Calculated properties

DFT-r2SCAN gives CoNi3 [P-3m1] a shear modulus G of 105 GPa and a Young's modulus E of 272 GPa.

DFT-r2SCAN gives NiY [Cmcm, No. 63] a shear modulus G of 22 GPa and a Young's modulus E of 60 GPa.